Computed values

Calculations on a cobalt dopant on a palladium site in Mg5PdZn2 (Fmmm) (1 in 8) with DFT-r2SCAN yield a density of states within about 0.4 eV of the Fermi level of 0.311 states/eV per atom and a spin polarisation near the Fermi level of -2.68 %.

Calculations on a tellurium dopant on a sulfur site (site 3 of 3) in CaPS3 (P21/c) (1 in 24) with DFT-HSE06 yield a lattice constant a of 6.619 Å, a lattice constant b of 7.384 Å, a lattice constant c of 11.20 Å, a mean distance from the doped site to its nearest neighbour of 2.399 Å and a change in volume per atom of 1.859 %.

Calculations on V5Ga2Si (Fmmm) with DFT-r2SCAN yield a lattice constant a of 8.921 Å, a lattice constant b of 8.921 Å and a lattice constant c of 10.91 Å.

Calculations on a neutral vacant lead site (next to 2 S, 3 Se and 1 Te) in Pb5SSe3Te (Cm) (30-atom cell) with DFT-r2SCAN yield a theoretical widest gap near the Fermi level of 1.062 eV and a theoretical gap between filled and empty levels of 0.000 eV.

With DFT-HSE06, we obtain for an arsenic dopant on a magnesium site in magnesium germanium diphosphide (I-42d) (1 in 8) (remark: doubtful: it includes the strain energy of another functional's geometry) a substitution energy of 3.31 eV.

Calculations on a hafnium dopant on a zirconium site (next to 12 Cr and 4 Zr) in Zr3Cr8Al (P3m1) (1 in 9) with DFT-PBEsol yield a density of states within about 0.4 eV of the Fermi level of 0.988 states/eV per atom.

Calculations on B2 PdAl (Pm-3m) with WC yield a density of states within about 0.4 eV of the Fermi level of 0.317 states/eV per atom.

Calculations on the (100) surface of PtNi3 (I4/mmm) (3.6 Å film) with DFT-PBEsol yield a surface energy of 2.50 J/m².

With DFT-r2SCAN, we obtain for Ag8Sn (I4/mmm) a lattice constant a of 8.891 Å, a lattice constant c of 4.088 Å, a density of 10.09 g/cm³, a mean distance to the nearest neighbour of 2.892 Å and a shortest distance between two atoms of 2.873 Å.

Calculations on a neutral vacant rhodium site in Sr2Rh3Pt (R-3m) (24-atom cell) with DFT-r2SCAN yield a mean outward shift of the defect site's first shell of neighbours of 0.077 Å and a largest shift of a host atom of 0.122 Å.

With SOGGA, we obtain for a lead dopant on a germanium site (site 3 of 7) in Sn7Ge7Si2 (P3m1) (1 in 21) a theoretical gap between filled and empty levels of 0.000 eV.

With PBEsol+DMFT, we obtain for the (010) surface of BaMo2F8 (Immm) (12.5 Å film) (remark: not the ground state) a largest lasting moment of a d shell in the paramagnet of 2.884 μB and a largest instantaneous moment of a d shell of 2.975 μB.

With DFT-r2SCAN, we obtain for Pb substituting for Na in NaBeAs (P63/mmc) (1 in 8) a lattice constant a of 3.817 Å, a lattice constant c of 9.070 Å, a mean distance from the doped site to its 12 nearest neighbours of 3.200 Å and a change in volume per atom of 2.183 %.

Calculations on TaNb2WMo4 (P2/m) with SG4 yield a formation energy of -0.09 eV per atom.

With DFT-r2SCAN, we obtain for a bismuth dopant on a molybdenum site in wolframite-type magnesium molybdate (1 in 4) a lattice constant a of 4.717 Å, a lattice constant b of 5.746 Å, a lattice constant c of 4.990 Å, a mean distance from the doped site to its 4 nearest neighbours of 2.054 Å and a change in volume per atom of 3.567 %.

Calculations on the (11-20) surface of RbScS2 (R-3m) (7.6 Å film) with PET-OMat-S (machine-learned potential) yield a surface energy of 0.38 J/m².

With SG4, we obtain for LuLaO2 (R-3m) (remark: doubtful) a mean Fermi velocity of 4.464 10⁵ m/s.

With DD-r²SCANH, we obtain for a magnesium dopant on a copper site in BeCu2I4 (I-42m) (1 in 10) a theoretical widest gap near the Fermi level of 2.698 eV, a theoretical gap between filled and empty levels of 1.350 eV, a net spin moment of the cell of 1 μB and a largest spin moment on one atom of 0.432 μB.

Calculations on CoPd4Ni3 (P3m1) with PET-OMat-S (machine-learned potential) yield a volume of 13.3 Å³ per atom.

Calculations on S substituting for Te (next to 3 Sb) in a sheet of ScSbSe2Te (1 in 6) with DFT-HSE06 (remark: doubtful) yield an electron affinity of 3.79 eV.

Calculations on PdAu2Sn4 (P-1) with PET-OMAD-S (machine-learned potential) yield a volume of 22.5 Å³ per atom.

With r²SCAN-L, we obtain for a tungsten dopant on a hafnium site in Ca2HfIr3 (P63/mmc) (16.7% W) a density of states within about 0.4 eV of the Fermi level of 0.632 states/eV per atom.

With DFT-HSE06, we obtain for a palladium dopant on a silver site in AgNCO (P21/m) (1 in 8) (remark: doubtful) a theoretical widest gap near the Fermi level of 2.097 eV.

Calculations on neutral antisite silicon on the tin sublattice in SnGeSi4 (P-3m1) (36-atom cell, from the pure elements) with rev-vdW-DF2 (remark: doubtful: it includes the strain energy of another functional's geometry) yield a formation energy of -0.76 eV.